Simulation summary

crystal, symmetry, case, theory, remark, result
HfTaSe, P4/nmm, "neutral Hf vacancy, 24-atom cell, from the pure elements", HSE06+D3(BJ), doubtful: it includes the strain energy of another functional's geometry, E_f 3.45 eV
ordered Sr1.5Ca0.5CuSb, "P-4m2, tetragonal", -, DFT (LDA), -, "energy of mixing ΔE_mix (reference states: Sr2CuSb and Ca2CuSb, both in space group Fm-3m) 9.050 meV/atom"
ordered GeS0.5Se0.25Te0.25(11-20) surface, "R3m, rhombohedral", 5.9 Å film, DFT-r2SCAN, -, IP 5.29 eV
MgIrPtZn, "F-43m, cubic", "neutral Mg_Ir, 32-atom cell, from the pure elements", PET-OMAD-S (machine-learned potential), -, E_f -0.34 eV
V5Ge(100) surface, "Cmmm, orthorhombic", 8.2 Å film, SG4, -, D(E) averaged from about 0.2 eV below to about 0.2 eV above E_F 1.039 states/eV per atom
Ga8Se3S5, P1, "neutral Ga vacancy (site 2 of 8), 32-atom cell", rVV10, "doubtful: the moment doesn't fit the electron count, so bands are partly filled on this k-mesh", net μ_spin per cell 0.557 Bohr magnetons; max. atomic spin moment m_s 0.137 Bohr magnetons
Sn3S4Se2, -, "As_Se in a sheet, 25% As", PBEsol+D3, doubtful, net μ_spin per cell 0.319 Bohr magnetons; max. atomic spin moment m_s 0.053 Bohr magnetons
NiAg2Al5, "R3m, rhombohedral", "Zn_Ag (next to 6 Ag and 6 Al), 1 in 8", DFT-r2SCAN, -, "lattice parameter a 2.835 Å; cell parameter along the c axis 52.91 Å; ⟨d_NN⟩ (dopant site, 12-fold coordination) 2.820 Å; change in cell volume per atom -0.546 %"
YAgSnPbS4, P2/m, -, BEEF-vdW, -, average volume per atom 24.4 Å^3/atom
CuO, "P42/mmc, tetragonal", "Pb_Cu, 1 in 16", LDA+U+SOC, -, D(E) averaged from about 0.4 eV below to about 0.4 eV above E_F 0.487 states/eV per atom
Ta, "Im-3m, cubic", "Sc_Ta, 1 in 32", HSE12, -, D(E) averaged from about 0.4 eV below to about 0.4 eV above E_F 1.001 states/eV per atom
ordered SnS1.5Te0.5, "C2/m, monoclinic", "2D slab, 2 layers", HSE06+D3, -, calculated band-gap energy 1.28 eV